Task: estimate the r²SCAN ΔSCF on r²SCAN+rVV10 geometries result for a surface Hf atom (bonded to 4 O, 2 F and H, and to B of the adsorbate; 1.0 Å below the adsorbate-free surface's top heavy atom) beside reacted B2H6 (rearranged) on fluorinated monoclinic HfO2(001), with 7.6 bridging F per nm² (coverage 0.95 per nm²) (remark: its lab check passed, but had no case like this; one of several forms of this termination; the surface is metastable, as it has a lower form; its calibration, in a metal, may not carry over; other products may be lower; less sure for a transition metal in a compound).
Answer: core-level Hf 4f7/2 binding energy (from the vacuum level of the adsorbate-free surface, calibrated to one measured line) 23.07 eV